Compound & System & Functional & Remark & Result \\
\hline
amorphous HfO2 with 6.7 OH per nm² & reaction O-H* + HfCp(NMe2)3 → O-Hf(C5H5)(NMe2)2* + HNMe2 (HfCp(NMe2)3 = (cyclopentadienyl)tris(dimethylamido)hafnium) at a full inhibitor layer of acetic acid (bound by AcOH + OH* → C2H3O2* + H2O; 6.7 per nm²), less one molecule per cell,, 1.19 nm² cell & optB88-vdW//r²SCAN+rVV10 & not checked against measurements; a surface atom is drawn up, over an unknown barrier; one patch of a glass that a learned potential made; other bonds change too; the separated products may be too high & overall energy change of reaction from isolated reactants to isolated products -0.39 eV \\
Mo(110), with half a layer of O in threefold hollows (2×1) & surface Mo atom (bonded to 2 O and 10 Mo, and to Cl of the adsorbate; 1.0 Å below the adsorbate-free surface's top heavy atom) beside reacted AlCl3 (split into AlCl2 (on O) and Cl (on Mo)), coverage 0.89 per nm² & r²SCAN on r²SCAN+rVV10 geometries & other products may be lower & ground-state partial charge on Mo from Bader analysis 0.69 e; Mo Bader charge (core-hole state, incl. hole charge) 0.24 e \\
Ca-doped wurtzite Al₀.₇₅Sc₀.₂₅N with 6.25% cation substitution and compensating N vacancies on 2.08% of N sites & zero stress, one Al₃₃Sc₁₂Ca₃N₄₇ SQS supercell, coherent switching path through the planar layered-hexagonal structure & HSE06 on r²SCAN+rVV10 geometries & not checked against measurements & energy barrier to polarisation reversal, ΔEb 86.8 meV per formula unit \\
Si(100)-(2×1):H with one H on each dimer atom & etch step (*Si)SiCl3 + Cl(g) → *Si• + SiCl4(g) (Cl• breaking the last Si-Si back bond; once the site has reacted with 2 HCl), 1.18 nm² surface cell & HSE06-D3(BJ)//r²SCAN+rVV10 & not checked against measurements; without the halogen atom's spin-orbit coupling & ΔEr from isolated reactants to desorbed products -1.94 eV \\